Simulation summary

According to G0W0@r2SCAN on r2SCAN+rVV10 geometries, hexagonal wurtzite ZnO ((0001) thin film under +2% biaxial strain) (remark: the same calculation in HSE06 missed its lab check; an electronic state is unsure) has a calculated band gap of 3.1 eV. According to HSE06 on r2SCAN+rVV10 geometries, perovskite BaTiO3 with 1 Y for Ti and 1 Ta for Ti in 8 formula units (lowest arrangement found, stress-free, space group Cm) (remark: not checked against measurements) has a calculated band gap of 3.6 eV. According to HSE06 on r2SCAN+rVV10 geometries, Pca2₁ ZrO2 with 6.25% Sc on cation sites, compensated by vacancies on 1.56% of O sites (Zr30Sc2O63 SQS supercell, one configuration, matched to the polar phase's (001) plane at -3% biaxial strain, own lowest-energy orientation) (remark: not checked against measurements) has a calculated band gap (counting any defect levels) of 5.0 eV. At the HSE06 on r2SCAN+rVV10 geometries level, rock salt Ga0.75Sc0.25N with Gd on 4.17% of the cation sites (stress-free, one quasi-random Ga34Sc12Gd2N48 cell) (remark: this method missed its lab check; 4f levels left out) shows a calculated band gap (counting any defect levels) of 2.5 eV. At the HSE06 on r2SCAN+rVV10 geometries level, monoclinic (P21/c) HfO2 with Ti on 6.25% of the cation sites (clamped to the polar phase's (111) plane at -2% biaxial strain, in its own lowest orientation, one quasi-random Hf30Ti2O64 cell) (remark: not checked against measurements; the monoclinic phase is strongly distorted) shows a calculated band gap (counting any defect levels) of 5.0 eV. According to DD-PBE0 on r2SCAN+rVV10 geometries, rutile TiO2 ((001) film strained 50% of the way to the lattice of SnO2, space group I-4) (remark: not checked against measurements; its symmetry isn't settled) has a calculated band gap of 3.1 eV. According to HSE06 on r2SCAN+rVV10 geometries, La,Al-codoped m-Hf0.5Zr0.5O2 (P21/c), 3.12% La and 3.12% Al per cation site, compensating V_O on 1.56% of O sites (relaxed lattice parameters and positions (zero stress), one Hf15Zr15LaAlO63 SQS, no configurational averaging) (remark: not checked against measurements) has a calculated band gap (counting any defect levels) of 5.0 eV. At the r2SCAN+rVV10 level, rocksalt-structured AlN with 33.3% of its cation sites taken by Zn and 16.7% by Ta (relaxed lattice parameters and positions (zero stress), one Al24Zn16Ta8N48 SQS, no configurational averaging) (remark: the same calculation in HSE06 missed its lab check) shows a calculated band gap (counting any defect levels) of 1.3 eV. According to r2SCAN+rVV10, monoclinic ZrO2 (P21/c) missing 1.56% of its O atoms, with the resulting vacancies uncompensated (σ = 0, Zr32O63 supercell) (remark: not checked against measurements) has a calculated band gap (counting any defect levels) of 1.6 eV. According to HSE06 on r2SCAN+rVV10 geometries, indium-doped wurtzite AlN (16.7% of cation sites) ((0001)-oriented film at 0% epitaxial strain, biaxial, one Al40In8N48 special quasirandom structure, uniform switching through the hexagonal layered (h-BN-type) phase) has a calculated band gap (at the transition state) of 3.7 eV. According to HSE06 on r2SCAN+rVV10 geometries, Pca2₁ Hf0.5Zr0.5O2 with 3.12% Mg on cation sites, compensated by vacancies on 1.56% of O sites (Zr16Hf15MgO63 SQS supercell, one configuration, matched to the polar phase's (001) plane at 0% biaxial strain, own lowest-energy orientation) (remark: not checked against measurements) has a calculated band gap (counting any defect levels) of 5.3 eV. According to HSE, Ti-doped monoclinic HfO2 (P21/c) with 12.5% of cation sites substituted (relaxed lattice parameters and positions (zero stress), one Hf28Ti4O64 SQS, no configurational averaging) (remark: not checked against measurements) has a calculated band gap (counting any defect levels) of 4.7 eV.